Compound & Symmetry & System & Method & Remark & Result \\
\hline
LiZnBiF6 & P3, trigonal & - & optB88-vdW & - & average volume per atom 12.0 Å³ per atom \\
IrRhZnAl & F-43m, cubic & -1.6% biaxial strain in the (110) plane & GGA-PBEsol & without LO-TO splitting & highest optical phonon frequency at Γ 344 cm⁻¹ \\
nickel(II) telluride & R-3m, rhombohedral & +2% uniaxial strain along [1-100] & DFT-LDA & - & electronic DOS in a window of about ±0.2 eV centered on the Fermi energy 0.679 states/eV per atom; average Fermi velocity 5.055 10⁵ m/s; strain energy E_s 1.652 meV atom⁻¹; axial stress under uniaxial loading (tensile positive) 1.298 GPa \\
PbSnSSe & P2/m, monoclinic & -1.5% uniaxial strain along [100], other dimensions held & r2SCAN meta-GGA & - & strain energy E_s 1.719 meV atom⁻¹; axial stress under uniaxial loading (tensile positive) -1.393 GPa \\